DFT results

We ran HSE on an As dangling bond (backed by one As, one Ga and one In) with added O near the interface of Al2O3 on As-terminated In0.5Ga0.5As(001) (0.9 Å into the In0.5Ga0.5As from its upper (001) interface with Al2O3, arsenic-terminated (interface 1)) (remark: one site in one model; shallow levels aren't counted; a lower structure may be missing; the passivant also bonds to other atoms; the passivant doesn't stay bonded at the defect; the defect moves or rebonds away from this site) and found that its stable charge with the Fermi level at the VBM of In0.5Ga0.5As is -1 e and its stable charge with the Fermi level at the CBM of In0.5Ga0.5As is -3 e.